{"compound": "low-cristobalite SiO2 (101) facet terminated by single silanols at 4.9/nm²", "system": "surface O atom (bonded to Si, and to In of the adsorbate; 0.1 Å above the adsorbate-free surface's top heavy atom; one of 2 alike) beside reacted In(NMe2)3 (turned into C6H20InN3 (with H2 from the slab, on O)), coverage 0.61 × 10¹⁴ cm⁻²", "method": "r²SCAN+rVV10", "remark": "other products may be lower", "d_O-Si [Å]": 1.59, "bond length between surface O and adsorbate In [Å]": 2.10}